* Hg3NF3 (Pm-3m): PBEsol ΔEf -0.54 eV atom⁻¹
* Na2Ti3VO9 (C2/m, #12): PBE+U net spin moment 0.07 μB per atom
* rock salt BaS (Fm-3m, #225): HSE06 calculated minimum direct band gap 3.330 eV; vs experiment: smallest direct gap 3.94 eV (NaCl structure, 2 K, at X)
* RbMgLaMoO6 (F-43m, #216): vdW-DF-cx (remark: doubtful) reciprocal of the direction-averaged inverse hole effective mass 1.550 m_e
* SnGeS2 (Cm, #8): PET-OMat-S (machine-learned potential) (remark: without LO-TO splitting) highest optical phonon frequency at Γ 240 1/cm
* Mn2SbPSe6, sheet: PBEsol (remark: not the ground state; doubtful) workfunction 4.42 eV
* MoWAl2N4 (P3m1, #156), [0001] axis strained uniaxially by -0.75%: PBEsol mean ε_trans 0.249 %
* ScBN2 (P3m1), on the lattice of InBN2: r2SCAN (remark: doubtful) effective mass of electrons 0.93 m_e